First-principles data

Compound & Symmetry & Functional & Hole effective mass m$_{h}$* harmonically averaged over directions [m_0] \\
\hline
cubic sodium thallium lithium sulfide (NaTl$_{3}$Li$_{4}$S$_{4}$) & No. 215 & GGA-PBE & 0.764 \\
orthorhombic ordered WS$_{0.5}$Se$_{1.5}$ & No. 31 & DFT-LDA & 0.787 \\